- amorphous InGaZnO_x (In/Ga/Zn molar ratio 3/1/1), O atom (bonded to 3 In; 3.01 Å from the defect) at an O vacancy holding two H (charge 0; as two H on metals; the missing O was bonded to 3 In; nearest metals In at 2.0 Å, In at 2.2 Å, In at 2.5 Å, Zn at 2.6 Å and In at 3.6 Å): r2SCAN (remark: such values missed their lab check; a learned potential made the glass) nuclear quadrupole coupling constant C_Q of ¹⁷O 4.80 MHz, asymmetry parameter of the nuclear quadrupole interaction 0.60
- amorphous InGaZnO4, O atom (bonded to 4 In; 2.68 Å from the defect) at interstitial H (charge -1; as H on metal; nearest metals Zn at 1.7 Å, In at 1.8 Å, Zn at 2.8 Å, In at 2.8 Å and Ga at 2.9 Å): r2SCAN (remark: such values missed their lab check; a learned potential made the glass; usually not the lowest form at this charge) nuclear quadrupole coupling constant C_Q of ¹⁷O 2.98 MHz, asymmetry parameter of the nuclear quadrupole interaction 0.73